Calculated properties

- monoclinic HfO2 [P21/c], F on O's site next to Mg on Hf's site, charge 0, spin 1/2, on the O site with 3 Hf at a mean 2.08 Å, about C1 symmetry, nucleus: O with 1 Mg at 2.17 Å and 2 Hf at 2.17 to 2.23 Å, with the most spin: r2SCAN on HSE06 geometries (remark: this charge is never the stable one) quadrupole coupling eQVzz/h of ¹⁷O -13.3 MHz, net spin on the atom (in its Voronoi cell) 0.770 electrons
- gaseous Cr(CO)5(CNMe), name: pentacarbonyl(methyl isocyanide)chromium: G0W0@ωB97X-D3(BJ)//ωB97X-D3(BJ) (remark: not checked against measurements) binding energy of occupied level 7 (counted from the highest, with levels of like energy grouped) 15.1 eV, binding energy of occupied level 8 (counted from the highest, with levels of like energy grouped) 15.6 eV, binding energy of occupied level 9 (counted from the highest, with levels of like energy grouped) 16.4 eV, binding energy of occupied level 10 (counted from the highest, with levels of like energy grouped) 16.8 eV, binding energy of occupied level 11 (counted from the highest, with levels of like energy grouped) 18.3 eV, binding energy of occupied level 12 (counted from the highest, with levels of like energy grouped) 18.9 eV
- single Au adatom on clean NiAl(110): RPBE (remark: the same calculation in r2SCAN+rVV10 missed its lab check on barriers) hopping diffusion barrier in the easiest direction 0.236 eV
- am-In₂O₃, H atom (neighbours In at 1.96 Å (which has 5 O), In at 2.00 Å (5 O); nearest O at 2.66 and 2.67 Å) at an O vacancy holding two H (charge +2; as one H on metal and a hydroxyl; the missing O was bonded to 4 In; nearest metals In at 2.1 Å, In at 2.1 Å, In at 2.4 Å, In at 2.6 Å and In at 3.5 Å): HSE06 on r2SCAN geometries (remark: such values missed their lab check, which had only other elements; a learned potential made the glass) quadrupole coupling C_Q of ²H 0.031 MHz, field-gradient asymmetry η 0.87
- amorphous indium gallium zinc oxide with an atomic ratio of In:Ga:Zn = 1:3:6, O atom (bonded to 1 In, 1 Ga and 2 Zn; 1.74 Å from the defect) at an O vacancy (charge 0; the missing O was bonded to 1 Ga and 3 Zn; nearest metals Zn at 1.7 Å, Zn at 1.7 Å, Zn at 1.9 Å, Ga at 2.1 Å and Ga at 3.3 Å): HSE06 on r2SCAN geometries (remark: such values missed their lab check; a learned potential made the glass) quadrupole coupling C_Q of ¹⁷O 3.33 MHz
- H elimination from the amidinate complex Rh(Me-amd)(CO)₂* to Rh(CH₃NC(CH₃)NCH₂)(CO)₂* + H* on the B-covered (23.5 per nm²) (111) face of rhodium, 1.57 nm² cell, Me-amd: N,N'-dimethylacetamidinate: r2SCAN+rVV10//rev-vdW-DF2 (remark: the same calculation in rev-vdW-DF2 missed its lab check on clean surfaces' barriers; the layer has a lower arrangement that the search missed; the surface itself rearranges; the search may have missed a lower arrangement of the layer; the slab's lower magnetic state isn't used) energy of the transition state relative to the gas-phase reactant -2.64 eV
- non-crystalline Ga-Zn oxide of metal composition Ga:Zn = 1:2, Zn atom (bonded to 4 O; 3.91 Å from the defect) (the lower in coupling of 2 such) at an O vacancy (charge +2; the missing O was bonded to 1 Ga and 3 Zn; nearest metals Ga at 2.1 Å, Zn at 2.3 Å, Zn at 2.4 Å, Zn at 2.5 Å and Zn at 3.2 Å): DFT-r2SCAN (remark: such values missed their lab check; a learned potential made the glass) quadrupole coupling C_Q of ⁶⁷Zn -9.2 MHz, field-gradient asymmetry η 0.24
- ordered In₀.₂₅Al₀.₇₅As [P-43m], Mg_In, ordered alloy, under the most favorable growth conditions for the defect, Δμ_Mg = -1.28 eV and Δμ_In = -0.72 eV relative to the elemental phases: r2SCAN with HSE06 band edges (remark: not checked against measurements) formation energy with Fermi level at valence band top (charge -1) 1.31 eV, formation energy with Fermi level in mid gap 0.24 eV
- aqueous [Pt(C2H8N2)(OH)4], octahedral, singlet, ligand bound by 2 amine N; ligand, in any protonation state: ethylenediamine: B3LYP-D4/C-PCM with no outer waters O-H bond length of the most positive H 0.971 Å, zero-point energy 447.9 kJ/mol, coordination number of Pt 6
- gas-phase dissociative ionization e⁻ + LaCp2(SiH3) → LaCp2⁺ + SiH3 + 2 e⁻: B2GP-PLYP-D3(BJ)//ωB97X-D3(BJ) (remark: not checked against measurements) thermochemical threshold energy at 0 K 7.23 eV
- additional Cl atom in a-Ti₃₇Al₂₇C₃₆, in one cell, at the most stable site, with nearby atoms Al 2.30, Ti 2.41, Ti 2.57, Ti 2.71 Å away: DFT-r2SCAN (remark: a most stable site has a host atom moved to another place, and a lower one may have been missed; a learned potential made the glass) vibrational frequency of Cl in the fixed host (lowest of three modes) 181 cm⁻¹, vibrational frequency of Cl in the fixed host (middle of three modes) 256 cm⁻¹, vibrational frequency of Cl in the fixed host (highest of three modes) 298 cm⁻¹
- unpassivated (10-10) face of wurtzite ZnO, ordered monolayer of the carboxylic acid C7H5F9O2 (R-COOH → RCOO* + H*, R = 1H,1H,2H,2H-perfluorohexyl, H* on a surface anion), surface density 2.39 molecules per nm², 2 in each cell: r2SCAN+rVV10 on rev-vdW-DF2 geometries (remark: this kind of calculation missed its lab check; such changes were mostly too negative) change in work function on coating (the step in the vacuum level, with no band bending) 0.38 eV